## cubic CaMn7O12
r2SCAN results
remark: not the ground state
DOS within ~0.4 eV of EF: 0.150 states/eV per atom
spin polarization near EF: 99.84 %
maximum spin magnetic moment on a single atom: 3.559 Bohr magnetons

## Ag3Cu (No. 129), Zn dopant on an Ag site (ZnAg) (site 3 of 3), 1 in every 24 substituted
r²SCAN+SOC results
DOS within ~0.4 eV of EF: 0.284 states/eV per atom

## Nb2Ti3C5 (R-3m), neutral Ti vacancy (site 1 of 2), 40-atom cell
PBEsol results
remark: doubtful: the cell's symmetry or starting geometry may have kept it from a lower structure
DOS within ~0.4 eV of EF: 0.291 states/eV per atom

## AuCu4Zn4 (I4/mmm)
WC results
DOS within ~0.4 eV of EF: 0.281 states/eV per atom

## ZrTi3V2C6 (No. 12)
PBEsol results
DOS within ~0.4 eV of EF: 0.356 states/eV per atom
G_Hill: 190.9 GPa
VRH-averaged elastic modulus E: 464.8 GPa
Voigt-Reuss-Hill Poisson ratio ν_VRH: 0.217
longitudinal wave velocity of the polycrystalline aggregate: 9.651 km s⁻¹
isotropic aggregate VS: 5.801 km s⁻¹

## GaBPSb (Cm)
EV93 results
DOS within ~0.4 eV of EF: 0.059 states/eV per atom

## LaRh2Zn5 (Immm), In substituting for Zn (9-fold site), 1 in 20
r2SCAN results
DOS within ~0.4 eV of EF: 0.454 states/eV per atom

## D03 Mn3Si, Cr dopant on a Si site (CrSi), 1 in every 8 substituted
SOGGA results
remark: doubtful
DOS within ~0.4 eV of EF: 1.390 states/eV per atom
spin polarization near EF: 28.89 %
net μ_spin per cell: 50.32 Bohr magnetons
maximum spin magnetic moment on a single atom: 2.691 Bohr magnetons

## Y2IrSi2 (No. 12), Ag dopant on an Ir site (AgIr), 1 in every 6 substituted
PBEsol results
DOS within ~0.4 eV of EF: 0.604 states/eV per atom

## HfTiAsP (No. 187), Si dopant on an As site (SiAs) (next to 6 Hf), 25% Si doping
LAK results
DOS within ~0.4 eV of EF: 0.409 states/eV per atom

## YPt4GaAl2 (R-3m), neutral Y vacancy, 32-atom cell
PBEsol results
DOS within ~0.4 eV of EF: 0.337 states/eV per atom

## Sr2Fe2OSe2F2 (I4/mmm), neutral Sr vacancy, 36-atom cell
HSE06 results
DOS within ~0.4 eV of EF: 0.013 states/eV per atom
net μ_spin per cell: 34 Bohr magnetons
maximum spin magnetic moment on a single atom: 3.818 Bohr magnetons